Formula & Symmetry & Case & experiment & Theory & Remark & Electron affinity χ [eV] \\
\hline
Ga$_{3}$AsSb$_{2}$(100) surface & Imm2, No. 44 & 8.6 Å thick & - & PBE & - & 3.97 \\
Sb2Se2Te & R3m & sheet, 3 layers & - & rev-vdW-DF2 & doubtful & 5.60 \\
BaTiNi2Sb2 & R3m & (11-20) surface, 6.4 Å film & - & PBE & - & 3.50 \\
Zn$_{2}$CdTe$_{3}$(11-20) surface & P3m1, No. 156 & 6.5 Å thick & - & PBE+D3 & - & 3.62 \\
Si$_{3}$H & - & two-dimensional structure, Cl-terminated in place of the outermost H & - & HSE06 & - & 4.68 \\
ordered Ge$_{0.75}$Si$_{0.25}$(11-20) surface & P3m1, No. 156 & 10.0 Å thick hydrogen-passivated film & - & r²SCAN & - & 3.35 \\
rock-salt MgS & Fm-3m & (001) surface, 7.8 Å film & - & SCAN & - & 2.39 \\
ordered Na$_{0.75}$Li$_{0.25}$S(11-20) surface & P-6m2, No. 187 & 8.6 Å thick & - & PBEsol & - & 2.89 \\
zinc-blende BP & F-43m & (110) surface, 9.5 Å film & - & PBE & - & 5.09 \\
aluminum hydride(010) surface & Pnnm, No. 58 & 11.0 Å thick & - & PBEsol & - & 3.44 \\
ordered InTe$_{0.5}$S$_{0.5}$(100) surface & Pmn2$_{1}$, No. 31 & 6.3 Å thick & - & rev-vdW-DF2 & - & 4.92 \\
gallium arsenide(110) surface & - & 16.1 Å thick & electron affinity 4.07 eV (single crystal, (110) face, photoelectric threshold minus gap) & r²SCAN & - & 3.96 \\